Calculated properties

According to PBE, a Se substitutional on Te (SeTe) in S3 Te1 in Im$\bar{3}$m (substitution level 1/8) has a cell parameter a of 5.490 Å, an average distance from the dopant site to its 6 nearest neighbors of 2.642 Å and a volumetric strain based on volume per atom of -1.056 %.
According to PW91, a Ni substitutional on Co (NiCo) in cobalt copper silicide CoCuSi$_{4}$ in R$\bar{3}$m (substitution level 1/4) has an electronic DOS in a window of about ±0.4 eV centered on the Fermi energy of 0.296 states/eV per atom.
According to LDA, Ge1 O8 Si2 Sn1 in Pm (remark: doubtful: it includes the strain energy of another functional's geometry) has a formation energy from the elements of -2.5 eV atom⁻¹.
At the PBEsol level, a (010)-oriented surface of pseudobrookite-type magnesium dititanate (9.8 Å slab) shows a calculated band gap E$_{g}$ of 2.5 eV. Experimentally, bulk MgTi2O5 (Cmcm) has a band gap of 3.6 eV (298 K).
At the PBEsol level, a Bi substitutional on Te (BiTe) in Mn3 Se2 Te1 in P$\bar{3}$m1 (substitution level 1/6) shows a cell parameter a of 3.803 Å, a c-axis lattice parameter of 9.462 Å, an average distance from the dopant site to its 6 nearest neighbors of 2.866 Å and a volumetric strain based on volume per atom of -0.258 %.
At the rev-vdW-DF2 level, a Br substitutional on Se (BrSe) (next to 3 Ta) in Se2 Ta1 Te2 W1 in P3m1 (biaxial ε$_{∥}$ = +2% on (0001), doping level 1/8) shows a cell parameter a of 3.557 Å, a c-axis lattice parameter of 13.48 Å, an average distance from the dopant site to its 3 nearest neighbors of 2.760 Å and a volumetric strain based on volume per atom of 0.275 %.
According to MACE-MPA-0 (machine-learned potential), intermetallic Fe$_{2}$Ni$_{3}$ in C2/m (remark: without LO-TO splitting) has an ω$_{max}$(Γ) of 249 cm^-1.
At the PBE level, Hf substituting for Ti in Ge2TiSnO6 in R3m (1 in 4) (remark: doubtful) shows an energy of substitution of -1.6 eV.
At the RPBE+D3 level, intermetallic Rb$_{2}$Hg$_{7}$ in P$\bar{3}$m1 shows an electronic DOS in a window of about ±0.4 eV centered on the Fermi energy of 0.353 states/eV per atom.
According to PBEsol, the indium gallium antimonide In$_{3}$GaSb$_{4}$ in P$\bar{4}$3m (remark: doubtful) has a Hill-averaged Poisson ratio of 0.313, a Vickers hardness predicted by an empirical model of 2.880 GPa, a speed of sound (longitudinal, polycrystalline) of 3.519 km/s, a transverse sound velocity v$_{t}$ of the polycrystalline aggregate of 1.836 km/s and an elastic Debye temperature θ$_{D}$ of 190.5 K.
At the PBEsol level, neutral Au on the Ag site (AuAg) in intermetallic AuAgIn in F$\bar{4}$3m (supercell of 24 atoms) shows a mean outward NN displacement Δr around the defect of 0.009 Å and a maximum host-atom displacement Δr$_{max}$ of 0.009 Å.
At the PBEsol level, a neutral missing Ga atom (VGa) in CuPt-ordered InGaAs$_{2}$ in R3m (28-atom supercell, referenced to the pure elements) shows an E$_{f}$ of 3.2 eV.
At the SevenNet-l3i5 (machine-learned potential) level, the tin lead telluride SnPbTe$_{2}$ in P4/mmm shows a bulk modulus B of 38 GPa.
According to PET-OMAD-S (machine-learned potential), a neutral missing Hg atom (VHg) in cinnabar-type mercury selenide (supercell of 24 atoms, under selenium-rich conditions) has an E$_{f}$ of 1.4 eV.
According to WC, a Ga substitutional on In (GaIn) in chalcopyrite copper indium diselenide (substitution level 1/8) has a calculated occupied-unoccupied gap of 0.000 eV.
At the PBEsol level, a (11$\bar{2}$0)-oriented surface of tin germanide SnGe$_{3}$ in R3m (8.3 Å slab, dangling bonds saturated with H) shows a surface energy referenced to the bulk and molecular H$_{2}$ of 0.355 J m⁻².